Calculated properties

When Mg2TiO4 (P-3m1) is calculated with PBEsol, the formation enthalpy is -2.90 eV/atom. When Mg2TiO4 (Fd-3m) is measured, the formation enthalpy is -2165 kJ/mol (298 K).
When ordered Ta0.5Nb0.5C (P2/m) (P2/m ordering) is calculated with PBEsol, the formation enthalpy is -0.66 eV/atom.
We ran LDA on PtNi4Al5 (P4/m) (remark: doubtful: it includes the strain energy of another functional's geometry) and found that its formation enthalpy is -0.76 eV/atom.
We ran PBEsol on Cu9Zn2Ge (P4/mmm) and found that its formation enthalpy is -0.06 eV/atom.
When Ba2NiCuAs2 (P-6m2) is calculated with r2SCAN, the formation enthalpy is -0.86 eV/atom.
When Cs3RbOBr2 (Immm) is calculated with MACE-MPA-0 (machine-learned potential), the formation enthalpy is -1.55 eV/atom.
When Sr3CdV4O12 (P4/mmm) is calculated with PBE+U, the formation enthalpy is -2.65 eV/atom.
When AuCu2Li (I-4m2) is calculated with r2SCAN+SOC, the formation enthalpy is -0.20 eV/atom.
When Ba3W2O9 (R-3m) is calculated with r2SCAN, the formation enthalpy is -2.94 eV/atom.
We ran vdW-DF2 on HgZnSSe (R3m) (remark: doubtful: it includes the strain energy of another functional's geometry) and found that its formation enthalpy is -0.33 eV/atom.
We ran r2SCAN-L on Ga3PAsSb (P3m1) (P3m1 site ordering, fraction of unlike pairs = 8%) (remark: doubtful: it includes the strain energy of another functional's geometry) and found that its formation enthalpy is -0.32 eV/atom.
We ran r2SCAN on Cr5Sn (Cmmm) and found that its formation enthalpy is 0.42 eV/atom.
When InNi8CuSn2 (P3m1) is calculated with r2SCAN+rVV10, the formation enthalpy is -0.05 eV/atom.
When MoCu3S4 (Ima2) is calculated with HSE06 (remark: doubtful: it includes the strain energy of another functional's geometry), the formation enthalpy is -0.27 eV/atom.
We ran r2SCAN on Sc5SbTe4 (Immm) and found that its formation enthalpy is -1.27 eV/atom.
When Nb3Ru6AlAg2 (Immm) is calculated with TM (remark: doubtful: it includes the strain energy of another functional's geometry), the formation enthalpy is -0.11 eV/atom.